{"compound": "amorphous HfO2 on amorphous SiO2 (model 2)", "system": "Hf atom (bonded to 7 O at 2.08 to 2.42 Å; 6.0 Å into the amorphous HfO2 from the interface) in a stack", "method": "PBEsol ΔSCF on HSE06 geometries", "remark": "atoms' shifts narrowly missed their lab check; one small model of the interface; the frozen core made Hf's shifts 21% too large in test molecules", "ΔEB(Hf 4f) referenced to the average line position inside the a-HfO2 layer [eV]": -0.07, "Hf 4f binding-energy shift in the initial-state approximation, referenced to the mean line inside the amorphous HfO2 layer [eV]": -0.05, "final-state contribution to the Hf 4f core-level shift relative to the mean line inside the amorphous HfO2 [eV]": -0.02}
{"compound": "monoclinic hafnia", "system": "C-vacancy pair (C_{O}–V_{O}), charge -2, on the O site with 4 Hf at 2.14 to 2.25 Å, atom: Hf with 5 O at 2.08 to 2.23 Å and 1 C at 2.12 Å, 2.1 Å from the defect", "method": "r2SCAN ΔSCF", "remark": "such values missed their lab check, which had only other elements; the frozen core may make Hf's shifts 10 to 20% too large", "Hf 4f XPS chemical shift relative to the defect-free host [eV]": -1.92, "initial-state contribution to the Hf 4f core-level shift relative to the perfect crystal [eV]": -1.31, "final-state relaxation contribution to the Hf 4f BE shift from the perfect-lattice value [eV]": -0.61}
{"compound": "sandwich of non-crystalline HfO2 between TiN(001) slabs (oxygen content raised by 5.2 atoms per nm²)", "system": "Hf atom (bonded to 7 O at 2.07 to 2.48 Å and 1 Cl at 2.76 Å; bonded to the added Cl; 3.4 Å into the amorphous HfO2 from the electrode's outer plane) at Cl on O's site (2.3 Å into the amorphous HfO2 from the electrode's outer plane) in a stack", "method": "PBEsol ΔSCF on r2SCAN geometries", "remark": "atoms' shifts narrowly missed their lab check; one small model of the interface; the stack has a lower, rebuilt form; the frozen core made Hf's shifts 21% too large in test molecules", "Hf 4f core-level shift (CLS) referenced to the same atom in the defect-free cell [eV]": -0.05, "initial-state term of ΔEB(Hf 4f) relative to the same atom in the defect-free model [eV]": 0.00, "screening part of the defect-induced Hf 4f core-level shift (same atom, with vs. without the defect) [eV]": -0.05}